DFT results

r2SCAN run on a Si dangling bond (backed by two Si and one O) near the interface of SiO2 on Si(001) under 1.5% biaxial compression, 0.7 Å into the Si from interface 2, total charge 0, reaction: Si• + H2 → Si-H + H (remark: one path at one site in one model; the released atom ends up bonded, not free; the same calculation in HSE06 missed its lab check) finished: energy of the initial state relative to the neutral dangling bond alone and H2 in the gas = 0.55 eV, energy of the transition state relative to the neutral dangling bond alone and H2 in the gas = 0.94 eV, energy of the final state relative to the neutral dangling bond alone and H2 in the gas = 0.53 eV
r2SCAN run on N dangling bond (backed by three Ga) near the interface of HfO2 on GaN(0001), 1.2 Å into the GaN from interface 2, the N face, (000-1), of GaN against HfO2, total charge 0, reaction: N• + H2 → N-H + H (remark: one path at one site in one model; the released atom ends up bonded, not free; not checked against measurements) finished: energy of the initial state relative to the neutral dangling bond alone and H2 in the gas = 0.91 eV, energy of the transition state relative to the neutral dangling bond alone and H2 in the gas = 1.15 eV